formula	symmetry	method	result
Y8NSe4S3	#166	DFT (r2SCAN)	permittivity at 633 nm (ε1) -4.9; permittivity at 633 nm (ε2) 7.4
NiNb4Se8	P63/mmc	hybrid DFT (HSE06)	computed band gap 0.17 eV
NH4B6PO10(OH)4·H2O	#2	r2SCAN+rVV10	energy above hull 1 meV/atom; cohesive energy 5.26 eV/atom; density 1.99 g/cm³
cesium rubidium neptunium fluoride Cs2RbNpF8	#119	r2SCAN+U	magnetic moment 0.17 μB per atom
Pr-Au-Al compound PrAu3Al7	#167	DFT (r2SCAN)	colour CIELAB (L*) 81; colour CIELAB (a*) 0.00; colour CIELAB (b*) 2; colour CIELAB (C*) 2
Pd-Pt-Zn compound Pd2Pt3Zn2	#12	DFT (r2SCAN)	mean Bader charge (Pd) -0.15 e; mean Bader charge (Pt) -0.30 e; mean Bader charge (Zn) 0.60 e
CsNpF6	R-3	DFT (r2SCAN)	distance to the next valence band of its spin 0.50 eV; distance to the valence top of the other spin 2.65 eV
τ-manganese aluminum	-	DFT (r2SCAN)	resistivity times mean free path along worst axis 22.3 ×10⁻¹⁶ Ω m²
Tb2O2Se	P-3m1	DFT (r2SCAN)	formation energy -3.44 eV per atom
barium niobium vanadium oxide Ba4Nb3VO12	#229	r2SCAN+U	magnetisation 0.085 T; spin polarisation at Fermi level -100 %
C14H12ClCuN2O4	#15	r2SCAN+rVV10 shifted to the HSE06 gap	computed onset above band gap 0.21 eV; onset of direct absorption at 10 per μm 3.23 eV; direct absorption at 589 nm 0.00 per μm; efficiency of an ideal solar cell 0.5 μm thick by direct absorption 10.0 %
Ca-Pd-Ag compound Ca8Pd2Ag	#8	DFT (r2SCAN)	resistivity times mean free path along worst axis 28.8 ×10⁻¹⁶ Ω m²
SnZn2Pt2RhY3	#38	DFT (r2SCAN)	colour CIELAB (L*) 73; colour CIELAB (a*) 3; colour CIELAB (b*) -2; colour CIELAB (C*) 4
lithium barium zirconium sulfide Li2BaZrS4	#121	DFT (r2SCAN)	electron mass (in the ab plane) 1.2 m_e; electron mass (along c) 0.91 m_e
beryllium indium selenide BeIn2Se4	#82	r2SCAN+rVV10 shifted to the HSE06 gap	refractive index at 589 nm (across c) 2.93; refractive index at 589 nm (along c) 2.78
Ti-Ni-Ga compound Ti3Ni4Ga2	#164	DFT (r2SCAN)	elastic constant (C11) 281 GPa; elastic constant (C12) 124 GPa; elastic constant (C13) 99.6 GPa; elastic constant (C33) 309 GPa; elastic constant (C44) 27.4 GPa; elastic constant (C14) -32.3 GPa